Calculated properties

1. dried amorphous SiO$_2$ with 1.4 × 10¹⁴ free OH/cm² and strained, exposed surface Si, bis(cyclopentadienyl)ruthenium adsorbed, 1.45 nm² cell: r2SCAN+rVV10 (remark: one patch of a glass that a learned potential made; the slab has a lower form) adsorption-induced change in cell dipole moment, positive with the positive end outward 0.45 e Å, ZPE correction to E$_{ads}$ 0.04 eV, ΔS$_{ads}$ (harmonic, 250 °C, 1 bar) -160 J/(mol K)
2. TiN(111) with a full monolayer of O at the next-layer N lattice sites and 1/3 ML H bonded to O, H2 adsorbed on a full inhibitor layer of trimethoxy(propyl)silane (bound by Si(nPr)(OMe)3 + H* → SiC5H13O2* + CH4O; 1.8 per nm²), 1.62 nm² cell: r2SCAN+rVV10 adsorption-induced change in cell dipole moment, positive with the positive end outward -0.03 e Å, work function change upon adsorption 0.02 eV, ZPE correction to E$_{ads}$ 0.06 eV, ΔS$_{ads}$ (harmonic, 250 °C, 1 bar) -76 J/(mol K)
3. bare (0001) face of cobalt, bis(ethylbenzene)molybdenum adsorbed, 1.47 nm² cell: r2SCAN+rVV10 (remark: the adsorbed molecule has a nearly broken bond) adsorption-induced change in cell dipole moment, positive with the positive end outward 1.32 e Å, work function change upon adsorption -1.62 eV, ZPE correction to E$_{ads}$ -0.14 eV, ΔS$_{ads}$ (harmonic, 250 °C, 1 bar) -183 J/(mol K)
4. bare cubic TaN(100), distorted, dichlorobis(cyclopentadienyl)hafnium adsorbed, 1.54 nm² cell: r2SCAN+rVV10 (remark: a structure isn't fully relaxed; its electronic state is in doubt; the ideal slab's distortion is peculiar to this cell) adsorption-induced change in cell dipole moment, positive with the positive end outward 0.52 e Å, work function change upon adsorption -0.67 eV, ZPE correction to E$_{ads}$ 0.01 eV, ΔS$_{ads}$ (harmonic, 250 °C, 1 bar) -206 J/(mol K)